Rb2PdCl4 in P4/mmm by r²SCAN+rVV10 -> compression modulus 15 GPa
hexagonal CaCuGe in No. 194, nonmagnetic calculation by DFT (r2SCAN) -> compression modulus 60 GPa
tetragonal CePd4In3 in No. 123 by DFT-PBE -> compression modulus 97 GPa
rhombohedral Tl4Pb3Se3S2 in No. 166 by r²SCAN+rVV10 -> compression modulus 30 GPa
cubic MgTiRh6B in No. 216, nonmagnetic calculation by DFT (r2SCAN) -> compression modulus 226 GPa
hexagonal GdRhPb in No. 189 by DFT (r2SCAN) -> compression modulus 104 GPa
cubic potassium hafnium fluoride (K2HfF6) in No. 225 by r²SCAN+rVV10 -> compression modulus 21 GPa
YbCdGe in P-62m by DFT (r2SCAN) -> compression modulus 63 GPa